| formula | symmetry | system | theory | remark | result |
|---|---|---|---|---|---|
| (100) perovskite YGaO3 surface | Pnma, no. 62 | slab thickness = 5.5 Å | HISS | - | electron affinity 2.3 eV |
| MgScAu2Si2 | P-6m2, no. 187 | - | PET-OMat-S (machine-learned potential) | - | volume 18 Å³/atom |
| Pb4CdTe2Se3 | Cm, no. 8 | - | HSE | - | calculated band gap 1.0 eV |
| (100) CaFe2SiP surface | I4mm, no. 107 | slab thickness = 3.9 Å | GGA-PBEsol | - | work function 3.9 eV |
| Mo6Ni7 | R-3m | (10-11) surface, 4.0 Å film | DFT-LDA | - | work function 4.2 eV |
| Cs2TcF6 | P-3m1 | K substituting for Cs, 25% K | r²SCAN | - | lattice constant a 6.150 Å; lattice constant c 4.909 Å; mean distance from the doped site to its 12 nearest neighbours 3.070 Å; change in volume per atom -4.420 % |
| Ti4CdCu | Pmmn, no. 59 | - | r²SCAN | - | density 6.097 g/cm³; mean distance to the nearest neighbour 2.760 Å; lattice constant a 3.009 Å; lattice constant b 10.68 Å; lattice constant c 6.229 Å; mean distance from Cu to its 12 nearest neighbours 2.848 Å |
| (110) cubic boron arsenide surface | - | slab thickness = 16.9 Å | DFT-LDA | - | ionization energy 5.3 eV |
| CaPb2O2Cl2 | - | nanosheet | HISS | - | ionization energy 7.3 eV |
| beta-MoGe2 | I4/mmm | Pb substituting for Mo, 1 in 9 | GGA-PBEsol | - | substitution energy 4.8 eV |
| Rb2PdF3Cl | Amm2, no. 38 | - | GGA-PBEsol | - | lowest optical phonon at the zone centre (negative if imaginary) 66.77 cm⁻¹ |
| K2Te5 | C2/m | neutral Cu interstitial, 28-atom cell | HSE | - | calculated gap between filled and empty levels 0.000 eV |
| Rb3NaBe2F8 | P-3m1 | neutral F vacancy (5-fold site), 28-atom cell, from the pure elements | HSE | doubtful: it includes the strain energy of another functional's geometry | defect formation energy 7.0 eV |
| (11-20) Zr2NiP2 surface | P6_3/mmc, no. 194 | slab thickness = 3.7 Å | GGA-PBEsol | - | density of states within about 0.2 eV of the Fermi level 0.848 states/eV per atom |
| (110) Y3ScAl4 surface | P4/mmm, no. 123 | slab thickness = 7.4 Å | r²SCAN | - | density of states within about 0.2 eV of the Fermi level 0.897 states/eV per atom |
| RhNi4Cu4 | I4/mmm, no. 139 | - | GGA-PBEsol | - | volume 11 Å³/atom |
| Hf2ZrTaSe8 | Pm, no. 6 | nanosheet, 2L | HSE06+D3(BJ) | - | calculated band gap 0.0 eV |
| Zn3Se2S | I-4m2, no. 119 | - | HSE | - | calculated band gap 2.7 eV |
| (100) Cd2ZnSeTe2 surface | I-4m2, no. 119 | slab thickness = 8.8 Å | r²SCAN | - | ionization energy 5.5 eV |
| Cs2MnF2Cl4 | I4/mmm | (100) surface, 3.4 Å film | GGA-PBEsol | - | surface energy 0.1 J/m2 |
| Bi2AsS | R-3m, no. 166 | - | PET-OMat-S (machine-learned potential) | - | energy of formation 0.0 eV/atom |
| CuMoO4-III | P-1 | - | r²SCAN+rVV10 | not the ground state | largest spin moment on one atom 0.687 μB |
| Fe3NiB4 | Imm2 | - | r²SCAN | - | net moment 0.5 μB/atom |
| BaGa2Si2 | Cmcm | (110) surface, 11.9 Å film | GGA-PBEsol | - | surface energy 0.9 J/m2 |